Simulation summary

La3BO3N2 in No. 62; r2SCAN meta-GGA; mean phonon frequency (La): 137 cm-1; mean phonon frequency (B): 821 cm-1; mean phonon frequency (O): 358 cm-1; mean phonon frequency (N): 480 cm-1
Ba2CaCrO6 in No. 225; r2SCAN meta-GGA; mean phonon frequency (Ba): 90 cm-1; mean phonon frequency (Ca): 262 cm-1; mean phonon frequency (Cr): 290 cm-1; mean phonon frequency (O): 361 cm-1
As2P in No. 12; r2SCAN+rVV10; mean phonon frequency (As): 163 cm-1; mean phonon frequency (P): 287 cm-1
Sr2InReO6 in P21/c; r2SCAN meta-GGA; mean phonon frequency (Sr): 129 cm-1; mean phonon frequency (In): 184 cm-1; mean phonon frequency (Re): 192 cm-1; mean phonon frequency (O): 383 cm-1
BaCaO2 in No. 62; r2SCAN meta-GGA; mean phonon frequency (Ba): 101 cm-1; mean phonon frequency (Ca): 243 cm-1; mean phonon frequency (O): 300 cm-1
Y4Zr3O12 in No. 2; r2SCAN meta-GGA; mean phonon frequency (Y): 195 cm-1; mean phonon frequency (Zr): 225 cm-1; mean phonon frequency (O): 422 cm-1
NiGe(BO3)2 in No. 148; r2SCAN+U; mean phonon frequency (Ni): 217 cm-1; mean phonon frequency (Ge): 284 cm-1; mean phonon frequency (B): 909 cm-1; mean phonon frequency (O): 564 cm-1
ScGaO3 in No. 185; r2SCAN meta-GGA; mean phonon frequency (Sc): 273 cm-1; mean phonon frequency (Ga): 250 cm-1; mean phonon frequency (O): 461 cm-1